Crystal  System  Theory  Remark  Energy required for desorption of the etch product [eV]
amorphous Al2O3 with 7.2×10¹⁴ F atoms/cm²  reaction Al(NMe2)3* → Al vacancy + Al(NMe2)3(g) at a top Al atom (originally bonded to 2 O and 2 F), 1.11 nm² cell  r2SCAN+rVV10  not checked against measurements; a state may be metastable; one patch of a glass that a learned potential made; the surface is metastable, as it has a lower form  3.13